First-principles data

* tungsten phosphide (WP) (space group P6$_{3}$/mmc, No. 194): hybrid DFT (HSE06) (remark: doubtful: it includes the strain energy of another functional's geometry) energy relative to the Pnma phase 766.3 meV/atom
* tin bromide (SnBr$_{2}$) (space group P$\bar{3}$m1, No. 164): PET-MAD-S 1.6 (machine-learned potential) (remark: doubtful: it includes the strain energy of another functional's geometry) energy relative to the Pnma phase 33.83 meV/atom
* tantalum platinum silicide (TaPtSi) (space group F$\bar{4}$3m, No. 216): hybrid DFT (HSE06) (remark: doubtful: it includes the strain energy of another functional's geometry) energy relative to the Pnma phase 452.5 meV/atom
* platinum palladium silicide (PtPdSi) (space group P4/nmm, No. 129): PET-OMAD-S (machine-learned potential) energy relative to the Pnma phase 83.83 meV/atom
* BiSF (space group P63mc): LDA (VWN) (remark: doubtful: it includes the strain energy of another functional's geometry) energy relative to the Pnma phase 61.28 meV/atom